Simulation summary

According to transition-state theory on rev-vdW-DF2//r2SCAN+rVV10, the reaction O-H* + HfCp2Cl2 → O-Hf(C5H5)Cl2* + CpH (HfCp2Cl2 = dichlorobis(cyclopentadienyl)hafnium) at a full inhibitor layer of (dimethylamino)trimethylsilane (bound by SiMe3(NMe2) + H* → SiC3H9* + C2H7N; 2.8 per nm²) on amorphous SiO2 surface with an OH density of 4.1 nm⁻² (1.45 nm² slab cell, gas phase at 10 Pa) (remark: not checked against measurements; a higher saddle may lie on the way; a spectator ligand has slipped on or left its metal; one patch of a glass that a learned potential made; the slab has a lower form; with estimated vibrations) has a log10 of the net rate per site in s⁻¹ at 150 °C, for this reaction in the absence of competing ones of -43.2, a log10 of the net rate per site in s⁻¹ at 250 °C, for this reaction in the absence of competing ones of -35.6 and a log10 of the net rate per site in s⁻¹ at 350 °C, for this reaction in the absence of competing ones of -30.4.